Computed values

BaAu2SnTe4 (space group I222) was studied in PBEsol, where its ΔHf equals -0.50 eV atom⁻¹.